Calculated properties

LaSnPb2 (space group P4/mmm, tetragonal) by SCAN -> alloy formation enthalpy from the Pm-3m parent compounds LaPb3 and LaSn3 8.054 meV atom⁻¹